First-principles data

formula & space group & system & functional & θ$_{D}$ from the mean sound velocity [K] & expt. \\
\hline
CdZr$_{3}$O & Cmcm & constrained to the MgZr$_{3}$O lattice & r2SCAN meta-GGA & 376.0 & - \\
Gd$_{3}$TiO & P$\bar{4}$m2 & - & MACE-MPA-0 (machine-learned potential) & 250.6 & - \\
Cd$_{4}$MgBeSe$_{4}$Te$_{2}$ & Pmm2 & at a pressure of 3 GPa & DFT (PBEsol) & 184.9 & - \\
Cd$_{3}$SbBr$_{3}$ & Pm & constrained to the Cd$_{3}$SbI$_{3}$ lattice & r2SCAN meta-GGA & 122.4 & - \\
MgHg$_{2}$ZnTe$_{4}$ & I$\bar{4}$ & - & vdW-DF-C09 & 152.0 & - \\
ZrTiNi$_{2}$Si$_{2}$ & P$\bar{4}$m2 & constrained to the ZrTiPt$_{2}$Si$_{2}$ lattice & r2SCAN meta-GGA & 447.9 & - \\
LuCoAl$_{2}$ & Cmcm & - & r2SCAN meta-GGA & 369.1 & - \\
Rh6Pt & C2/m & - & DFT (PBEsol) & 473.3 & - \\
Na$_{3}$ClI$_{2}$ & Imm2 & - & DFT (PBEsol) & 76.16 & - \\
Na$_{5}$AuAs$_{2}$ & R$\bar{3}$m & - & DFT (PBEsol) & 188.7 & - \\
LuGe$_{3}$ & Cmcm & constrained to the TiGe$_{3}$ lattice & r2SCAN meta-GGA & 383.9 & - \\
Sr$_{2}$GeO$_{2}$S$_{2}$ & C2/m & - & r2SCAN meta-GGA & 369.5 & - \\
Ti$_{2}$Nb$_{4}$Ni$_{9}$ & C2/m & - & MACE-MPA-0 (machine-learned potential) & 373.8 & - \\
Sr$_{2}$ZrO$_{2}$Se$_{2}$ & I4/mmm & - & DFT-LDA & 384.3 & - \\
TiCoCuZn & F$\bar{4}$3m & - & r2SCAN meta-GGA & 428.2 & - \\
RaSrSTe & R3m & - & r2SCAN meta-GGA & 200.9 & - \\
Nb$_{3}$C$_{4}$ & Immm & - & DFT (PBEsol) & 606.0 & - \\
BaRuN$_{3}$ & Cmcm & - & PET-OMAD-S (machine-learned potential) & 271.7 & - \\
Sc$_{4}$As$_{3}$S & Cmmm & - & DFT (PBEsol) & 450.4 & - \\
ordered NbW$_{0.5}$Mo$_{0.5}$ & P4/mmm & - & r2SCAN meta-GGA & 338.5 & - \\
TaGe$_{2}$ & Pnma & - & r2SCAN meta-GGA & 399.0 & - \\
Ga$_{6}$AlN$_{2}$P$_{5}$ & Cm & - & PET-OMat-S (machine-learned potential) & 462.4 & - \\
CaYCo2Ga & Imm2 & - & r2SCAN meta-GGA & 311.3 & - \\
beta-Co & - & - & r2SCAN meta-GGA & 521.7 & Debye temperature = 410 K (cubic) \\